DFT results

Calculations on Ni2Pd2GeSi3 (Pm) with DFT (PBEsol) yield a volumetric mass density of 7.441 g/cm³, an average nearest-neighbor distance of 2.335 Å, a length of lattice vector a of 5.437 Å, a lattice constant b of 3.411 Å, a c-axis length of 5.860 Å and a conventional unit cell angle β of 90.39 degrees.
With DFT (PBEsol), we obtain for Zn4ZrBi2As2 (P4/mmm, tetragonal) a volumetric mass density of 7.573 g/cm³, an average nearest-neighbor distance of 2.670 Å, a length of lattice vector a of 3.901 Å, a c-axis length of 13.26 Å and a mean bond length between the Bi site and its 4 nearest neighbours of 2.744 Å.
With DFT (PBEsol), we obtain for RuPtO4 (Cmmm, orthorhombic) a volumetric mass density of 9.419 g/cm³, an average nearest-neighbor distance of 1.953 Å, a length of lattice vector a of 6.361 Å, a lattice constant b of 6.367 Å, a c-axis length of 3.136 Å and a mean bond length between the Ru site and its 6 nearest neighbours of 1.958 Å.
With DFT (PBE), we obtain for Hf2VN3 (I4/mmm, tetragonal) a volumetric mass density of 11.32 g/cm³, an average nearest-neighbor distance of 2.164 Å, a length of lattice vector a of 3.139 Å, a c-axis length of 13.40 Å and a mean bond length between the V site and its 6 nearest neighbours of 2.226 Å.
Calculations on Li2PbIn (Fm-3m, cubic) with DFT (PBE) yield a volumetric mass density of 6.591 g/cm³, an average nearest-neighbor distance of 3.018 Å, a length of lattice vector a of 6.969 Å and a mean bond length between the Pb site and its 8 nearest neighbours of 3.018 Å.
Calculations on CsRbPdBr5F (Imm2) with r2SCAN meta-GGA yield a volumetric mass density of 4.287 g/cm³, an average nearest-neighbor distance of 2.634 Å, a length of lattice vector a of 7.307 Å, a lattice constant b of 7.461 Å, a c-axis length of 10.56 Å and a d_avg (F site to first-shell neighbours) of 1.982 Å.
With DFT-LDA, we obtain for ordered SnSr0.5Ca0.5Zr2O6 (I4/mmm, tetragonal) a volumetric mass density of 5.535 g/cm³, an average nearest-neighbor distance of 2.169 Å, a length of lattice vector a of 5.817 Å, a c-axis length of 16.35 Å and a mean bond length between the Zr site and its 6 nearest neighbours of 2.058 Å.
With DFT (PBE), we obtain for CoFe3B4 (Pm, monoclinic) a volumetric mass density of 7.074 g/cm³, an average nearest-neighbor distance of 1.960 Å, a length of lattice vector a of 3.970 Å, a lattice constant b of 2.971 Å, a c-axis length of 5.368 Å and a conventional unit cell angle β of 90.39 degrees.
With DFT (PBEsol), we obtain for NiRhCo (P3m1, trigonal) (remark: doubtful) a volumetric mass density of 10.47 g/cm³, an average nearest-neighbor distance of 2.470 Å, a length of lattice vector a of 2.569 Å, a c-axis length of 6.122 Å and a mean bond length between the Rh site and its 12 nearest neighbours of 2.569 Å.
With PBE+D3(BJ), we obtain for platinum(IV) sulfide (P-3m1, trigonal) a volumetric mass density of 8.339 g/cm³, an average nearest-neighbor distance of 2.396 Å, a length of lattice vector a of 3.584 Å, a c-axis length of 4.639 Å and a mean bond length between the S site and its 3 nearest neighbours of 2.396 Å. In the lab, it shows a density of 7.66 g/cm³ (hexagonal, powder) and a = 3.543, c = 5.039 Å (Cd(OH)2 type, 293 K, X-ray powder diffraction).
Calculations on sodium metathioborate (R3m, rhombohedral) with DFT (PBE) yield a volumetric mass density of 2.248 g/cm³, an average nearest-neighbor distance of 2.059 Å, a length of lattice vector a of 3.450 Å, a c-axis length of 21.05 Å and a mean bond length between the Na site and its 4 nearest neighbours of 2.636 Å.
With DFT (PBE), we obtain for Ti3Pd3GeSi2 (P-62m) a volumetric mass density of 7.114 g/cm³, an average nearest-neighbor distance of 2.532 Å, a length of lattice vector a of 6.496 Å, a c-axis length of 3.780 Å and a mean bond length between the Pd site and its 12 nearest neighbours of 2.803 Å.